* low-density amorphous structure of InGaZnO₄ at 4.75 grams per cubic centimetre, O atom (bonded to 2 In and 1 Ga at 1.88 to 2.11 Å), defect-free, melt-quenched sample 7: HSE06 on r2SCAN geometries (remark: such values missed their lab check; a learned potential made the glass) ¹⁷O quadrupole coupling constant (C_Q) 5.58 MHz